DFT results

According to PET-OMAD-S (machine-learned potential), rocksalt yttrium mononitride ([001] axis strained uniaxially by +3%) has a strain energy E$_{s}$ of 10.56 meV per atom and a uniaxial stress (tension positive) of 7.468 GPa.
At the r²SCAN level, Li2ZnBr3Cl (Cm) shows a calculated density of 3.213 g cm⁻³, a ⟨d$_{NN}$⟩ of 2.372 Å, a lattice parameter along the a axis of 8.272 Å, a b of 8.146 Å, a lattice parameter c of 5.437 Å and a conventional unit cell angle β of 90.77 °.
At the LDA level, MgCu2Zn2O5 (R3m) shows a calculated band-gap energy of 0.0 eV.
According to PET-MAD-S 1.6 (machine-learned potential), BaLuCuSe3 (Cmcm) has a VRH shear modulus G of 29.40 GPa, a VRH-averaged elastic modulus E of 74.16 GPa, a Poisson's ratio (Voigt–Reuss–Hill average) of 0.261, a longitudinal wave velocity of the polycrystalline aggregate of 3.668 km s⁻¹, a transverse sound velocity v$_{t}$ of the polycrystalline aggregate of 2.085 km s⁻¹ and a Debye temperature from elastic constants of 235.8 K.
According to PBEsol, InAlNb$_{4}$Hf$_{4}$ (Cmmm, #65) has an electronic density of states near the Fermi level (within about 0.2 eV) of 0.906 states/eV per atom, a VRH shear modulus G of 49.28 GPa, a VRH-averaged elastic modulus E of 131.5 GPa, a Poisson's ratio (Voigt–Reuss–Hill average) of 0.334, a longitudinal wave velocity of the polycrystalline aggregate of 4.320 km s⁻¹ and a transverse sound velocity v$_{t}$ of the polycrystalline aggregate of 2.155 km s⁻¹.
At the PBEsol level, NbAu$_{3}$Te$_{4}$ (P$\bar{4}$3m, #215) (remark: doubtful) shows an average electronic part of the relative permittivity of 11.29 and a mean long-wavelength refractive index of 3.360.
According to SCAN, IrTa (P4/mmm, #123) has an electronic density of states near the Fermi level (within about 0.2 eV) of 0.675 states/eV per atom and an average Fermi velocity of 6.802 10⁵ m/s.
According to PBEsol, SnLi$_{2}$K$_{2}$Se$_{4}$ (C2/m, #12) has a VRH shear modulus G of 17.56 GPa, a VRH-averaged elastic modulus E of 44.08 GPa, a Poisson's ratio (Voigt–Reuss–Hill average) of 0.255, a longitudinal wave velocity of the polycrystalline aggregate of 3.652 km s⁻¹ and a transverse sound velocity v$_{t}$ of the polycrystalline aggregate of 2.094 km s⁻¹.
At the r²SCAN level, Rh10SnPb (C2/m) (+2% uniaxial strain along [100], other dimensions held) shows an electronic density of states near the Fermi level (within about 0.4 eV) of 1.225 states/eV per atom, a strain energy E$_{s}$ of 6.162 meV per atom and a uniaxial stress (tension positive) of 6.229 GPa.
According to N12, OsNbLiSi (F$\bar{4}$3m, #216) has a V/N of 13 Å3/atom.
At the HSE06 level, MgNiIn (I4mm) (on the lattice of MgPtIn) shows a calculated band-gap energy of 0.0 eV.
At the r2SCAN+D3(BJ)+SOC level, Cs$_{2}$ZrCl$_{6}$ (cesium hexachlorozirconate) (P$\bar{3}$m1, #164) (remark: doubtful) shows an electron effective mass m* of 2.70 m₀.
At the r2SCAN-L level, AlV (R$\bar{3}$m, #166) shows a V/N of 14 Å3/atom.
According to PBEsol+DMFT, Ti2Zr2N3 (C2/m) has a largest screened d-shell local moment in the paramagnetic phase of 0.050 μB, a largest instantaneous d-shell magnetic moment of 1.440 μB and a quasiparticle mass enhancement of 1.068.
According to BLYP, AuVO3 (R-3) has a harmonic mean of the directional hole effective masses of 1.656 m₀ and a frequency of the highest optical mode at Γ in the computed cell of 740.3 cm^-1.
According to r²SCAN, NiBaS$_{3}$ (P6$_{3}$/mmc, #194) has a calculated density of 4.471 g cm⁻³, a ⟨d$_{NN}$⟩ of 2.486 Å, a lattice parameter along the a axis of 6.608 Å, a lattice parameter c of 5.739 Å and a mean distance between the sulfur site and the 2 closest atoms of 2.281 Å.
According to LDA, YHBr$_{2}$ (P6$_{3}$/mmc, #194) (+2.4% equibiaxial strain in (0001)) has a V/N of 21 Å3/atom.
At the r2SCAN+D3(BJ) level, AuF$_{2}$ (gold difluoride) (Cmce, #64) ([001] axis strained uniaxially by -2%) shows a V/N of 15 Å3/atom.
At the r²SCAN level, YSH (P$\bar{6}$m2, #187) (-0.8% equibiaxial strain in (11$\bar{2}$0)) shows a V/N of 15 Å3/atom.
According to HSE06, AgYLaCa (P4mm, #99) has a calculated band-gap energy of 0.0 eV.
At the PET-MAD-S 1.6 (machine-learned potential) level, SrThF6 (Fm-3m) shows a V/N of 25 Å3/atom.
At the r2SCAN+rVV10 level, RbKTe (F$\bar{4}$3m, #216) (remark: doubtful) shows a harmonic mean of the directional hole effective masses of 2.509 m₀.
According to r²SCAN, CuCs$_{5}$Sb$_{2}$ (R$\bar{3}$m, #166) has a V/N of 45 Å3/atom.
According to PBEsol, Ge$_{2}$Sn$_{2}$S$_{3}$Se (R3m, #160) (sheared by +3.38% between the [1$\bar{1}$00] and [0001] axes) (remark: without LO-TO splitting) has a highest optical phonon frequency at Γ of 246 cm^-1.